## Br-Si(100)(2×1) with one Si-Br bond on each dimer atom, one impact of a neutral 5 eV H atom, incident along the normal, aimed at a point 0.1 Å from the highest Si atom, on a line that passes 0.77 Å from Br 2.1 Å above the top and 0.10 Å from Si at the top, slab at 0 K
RPBE on r2SCAN geometries results
remark: not checked against measurements; a longer run might end differently; one trajectory, not a mean
lasting energy change (of the relaxed slab holding the H and whatever left it, at rest, over the untouched slab and the free projectile): -0.68 eV